Computed values

Crystal, System, Functional, Remark, Result
Q³ α-cristobalite SiO2(101) surface (4.9 SiOH nm⁻²), "band of the Hf-O stretch of OH bonded to Hf (mixed with the bend of OH bonded to Hf; the 3rd highest in wavenumber of 3 such; 2 modes per cell) at the reacting site before the step Hf-O-H* + SiH(NMe2)3 → Hf-O-SiH(NMe2)2* + HNMe2 (earlier: HfCl4 binds at O-H and loses Cl as HCl, then H2O replaces the grafted group's Cl with OH, releasing HCl (three times)), in-plane cell area of 1.6 nm²", r²SCAN+rVV10, -, mean bond length ⟨r⟩ of the stretching bonds 2.016 angstrom; axial component of the bond's Cartesian interatomic force constant 15.1 eV/Å²; share of the assigned vibration in the band 61 %
(001) facet of monoclinic HfO2 hydroxylated to 7.6 bridging OH sites per nm², "band of the antisymmetric Mo-O stretch of O bonded to two Hf and Mo (mixed with the symmetric Hf-O stretch of O bonded to two Hf and Mo; the lower in wavenumber of 2 such; one mode per cell) at the reacting site after the step O-H* + O-MoO2Cl* → (O)2MoO2* + HCl (earlier: MoO2Cl2 binds at O-H and loses Cl as HCl), in-plane cell area of 1.1 nm²", rev-vdW-DF2, the product may have lower forms, mean bond length ⟨r⟩ of the stretching bonds 1.987 angstrom
"Si0.5Ge0.5(100) with OH at each dimer's Si site and H at its Ge site, arranged on alternate sides of the dimer row", "band of the Si-O stretch of OH bonded to Si (mixed with the bend of OH bonded to Si; motion of the slab's own bonds; the lower in wavenumber of 2 such; 3 modes per cell) at the reacting site before the step O-H* + SiMe3(NMe2) → O-SiMe3* + HNMe2, in-plane cell area of 1.2 nm²", r²SCAN+rVV10, one random arrangement of the alloy, mean bond length ⟨r⟩ of the stretching bonds 1.660 angstrom; axial component of the bond's Cartesian interatomic force constant 24.3 eV/Å²; share of the assigned vibration in the band 56 %
clean Rh(111) surface, "band of the antisymmetric Mo-F stretch of F bonded to Mo and Rh (the lower in wavenumber of 2 such; one mode per cell) at the reacting site after the step MoF6 → MoF5* + F*, in-plane cell area of 1.0 nm²", r²SCAN+rVV10, the product may have lower forms, mean bond length ⟨r⟩ of the stretching bonds 2.021 angstrom; axial component of the bond's Cartesian interatomic force constant 7.4 eV/Å²
bare Mo(110), "band of the symmetric Si-C stretch of CH3 bonded to Mo and Si (one mode per cell) at the reacting site after the step SiMe3(NMe2) → SiMe3* + NMe2*, 1.1 nm² cell", rev-vdW-DF2, the product may have lower forms, mean bond length ⟨r⟩ of the stretching bonds 1.932 angstrom
Si(001)-(2×1) slab with the remaining surface sites passivated by hydrogen, "band of the antisymmetric C-H stretch of CH3 bonded to Si (2 modes per cell) at the reacting site after the step SiH3CH3(g) → SiH3* + CH3* (at the two atoms of one dimer (bare Si and bare Si)), in-plane cell area of 2.4 nm²", r²SCAN+rVV10, the product may have lower forms, mean bond length ⟨r⟩ of the stretching bonds 1.092 angstrom; axial component of the bond's Cartesian interatomic force constant 30.5 eV/Å²
β-Si3N4(0001) surface terminated with 6.0 NH2 and 6.0 NH per nm², "band of the C-C stretch of CH2 bonded to two C (mixed with the bend of CH bonded to two C and Ru; C-C stretch of CH bonded to two C and Ru; one mode per cell) at the reacting site after the step Ru(chd)(CO)3 → Ru(chd)(CO)2* + CO (chd = 1,3-cyclohexadiene), in-plane cell area of 1.5 nm²", PBEsol, the product may have lower forms, mean bond length ⟨r⟩ of the stretching bonds 1.510 angstrom
clean Ir(111) surface, "band of the antisymmetric Mo-O stretch of O bonded to Ir and Mo (one mode per cell) at the reacting site after the step MoO2Cl2 → MoO2Cl* + Cl*, in-plane cell area of 1.0 nm²", r²SCAN+rVV10, the product may have lower forms, mean bond length ⟨r⟩ of the stretching bonds 1.770 angstrom; axial component of the bond's Cartesian interatomic force constant 30.4 eV/Å²
amorphous InGaZnO4 surface with 6.9 OH groups per nm², "band of the Ga-O stretch of O bonded to Ga and Zn (mixed with the motion of the slab's own bonds; Zn-O stretch of O bonded to Ga and Zn; one mode per cell) at the reacting site after the step O-H* + O-ZnEt* → (O)2Zn* + C2H6 (earlier: ZnEt2 binds at O-H and loses Et as C2H6), in-plane cell area of 1.2 nm²", PBEsol, "one small patch, and a learned potential made the glass; the product may have lower forms", mean bond length ⟨r⟩ of the stretching bonds 1.826 angstrom
hydroxylated α-Al2O3(0001) slab bearing 15.3 bridging OH per square nanometer of surface, "band of the antisymmetric Si-C stretch of CH3 bonded to Si (mixed with the Al-O stretch of OH bonded to two Al; rock of CH3 bonded to Si; 2 modes per cell) at the reacting site before the step O-SiMe3* + AlMe3 → O-AlMe2* + SiMe4 (earlier: SiMe3(NMe2) binds at O-H and loses NMe2 as HNMe2), in-plane cell area of 1.4 nm²", PBEsol, -, mean bond length ⟨r⟩ of the stretching bonds 1.886 angstrom
clean W(110) surface, "band of the Mo-Cl stretch of Cl bonded to Mo and W (one mode per cell) at the reacting site after the step MoCl4* → MoCl3* + Cl* (earlier: MoCl5 dissociates at its bond to Cl), in-plane cell area of 1.1 nm²", rev-vdW-DF2, the product may have lower forms, mean bond length ⟨r⟩ of the stretching bonds 2.391 angstrom
"Ru(0001), with a quarter layer of O in hcp hollows (2×2)", "band of the symmetric N-C stretch of CH3 bonded to N (one mode per cell) at the reacting site after the step SiMe3(NMe2) → SiMe3* + NMe2*, in-plane cell area of 1.0 nm²", rev-vdW-DF2, the product may have lower forms, mean bond length ⟨r⟩ of the stretching bonds 1.470 angstrom